With PBEsol at r²SCAN's lattice, we obtain for a complex of Al-site Zr and Al-site Si in wurtzite aluminum nitride [P63mc] (charge state +1, C1 symmetry) an interatomic distance d_Si–N from the defect Si, averaged over 4 adjacent N atoms of 1.769 angstrom.